Computed values

crystal & space group & functional & Bader partial charge averaged over Cs sites [e] & Bader partial charge averaged over Ce sites [e] & Bader partial charge averaged over Au sites [e] & Bader partial charge averaged over Te sites [e] \\
\hline
Au1 Ce1 Cs1 Te3 & Cmcm, orthorhombic & r2SCAN+rVV10 & 0.77 & 1.68 & -0.39 & -0.69 \\